Simulation summary

With PBE, we obtain for a neutral O vacancy (3-fold site) in Bi2FeAlO6 (R3) (30-atom cell) a net spin moment of the cell of 13 μB and a largest spin moment on one atom of 3.783 μB.
Calculations on a neutral vacant nitrogen site (site 2 of 8) in Sn3Ge2SiN8 (Pm) (periodic cell with 28 atoms) with MS2 (remark: doubtful) yield a net spin moment of the cell of 0.363 μB and a largest spin moment on one atom of 0.077 μB.
Calculations on In substituting for Zr in cubic MnZrF6 (Fm-3m) (1 in 4) with PBE yield a net spin moment of the cell of 19 μB and a largest spin moment on one atom of 4.872 μB.
With PBE, we obtain for silicon replacing arsenic in Ag3AsS3 (R3c) (25% Si-doped) a net spin moment of the cell of 0.999 μB and a largest spin moment on one atom of 0.215 μB.
With PBEsol+D3, we obtain for neutral interstitial nitrogen in La2NCl3 (Ibam) (periodic cell with 24 atoms) a net spin moment of the cell of 1 μB and a largest spin moment on one atom of 0.395 μB.
Calculations on a neutral vacant cadmium site (site 1 of 3) in Zn3Cd3S5Se (P3m1) (periodic cell with 36 atoms) with PBEsol (remark: doubtful) yield a net spin moment of the cell of 0.155 μB and a largest spin moment on one atom of 0.034 μB.
With vdW-DF-cx, we obtain for chlorine replacing sulfur (site 5 of 6) in Mo4S6SeTe (P3m1) (on 1 of 18 sublattice sites) (remark: doubtful) a net spin moment of the cell of 0.352 μB and a largest spin moment on one atom of 0.081 μB.
Calculations on germanium replacing nitrogen in InN (indium nitride) (on 1 of 18 sublattice sites) with TPSS (remark: doubtful) yield a net spin moment of the cell of 0.208 μB and a largest spin moment on one atom of 0.045 μB.
With PBEsol, we obtain for a neutral vacant nitrogen site (site 4 of 4) in ordered Ge1.5Si1.5N4 (C2) (periodic cell with 28 atoms) (remark: doubtful) a net spin moment of the cell of 0.481 μB and a largest spin moment on one atom of 0.070 μB.
With AM05, we obtain for tin replacing arsenic (site 1 of 2) in ordered AlP0.6As0.4 (R3m) (on 1 of 8 sublattice sites) (remark: doubtful: the moment doesn't fit the electron count, so bands are partly filled on this k-mesh) a net spin moment of the cell of 0.556 μB and a largest spin moment on one atom of 0.193 μB.
Calculations on iron replacing molybdenum (next to 6 Se) in ordered MoS0.5Se1.5 (P3m1) (on 1 of 8 sublattice sites) with PBE0 (remark: doubtful) yield a net spin moment of the cell of 2 μB.
With PBE, we obtain for magnesium replacing indium (4-fold site) in In2S3 (indium sulfide) (Cc) (25% Mg-doped) a net spin moment of the cell of 1 μB and a largest spin moment on one atom of 0.362 μB.
With PBEsol, we obtain for a neutral vacant arsenic site (site 2 of 4) in Al2GaBAs4 (Pm) (periodic cell with 32 atoms) (remark: doubtful: the moment doesn't fit the electron count, so bands are partly filled on this k-mesh) a net spin moment of the cell of 0.687 μB and a largest spin moment on one atom of 0.069 μB.
With PBEsol+D3, we obtain for zinc replacing boron in MgRbBO3 (P6_3/mmc) (on 1 of 6 sublattice sites) (remark: doubtful: the moment doesn't fit the electron count, so bands are partly filled on this k-mesh) a net spin moment of the cell of 0.823 μB and a largest spin moment on one atom of 0.139 μB.
Calculations on a neutral vacant sulfur site (site 2 of 3) in NiMnP2S6 (C2) (periodic cell with 30 atoms) with rev-vdW-DF2 yield a net spin moment of the cell of 8.999 μB and a largest spin moment on one atom of 4.054 μB.
Calculations on a neutral W vacancy (next to 3 S and 3 Se) in W2SSeTe2 (P3m1) (24-atom cell) with r²SCAN+rVV10 (remark: doubtful: the moment doesn't fit the electron count, so bands are partly filled on this k-mesh) yield a net spin moment of the cell of 0.536 μB and a largest spin moment on one atom of 0.051 μB.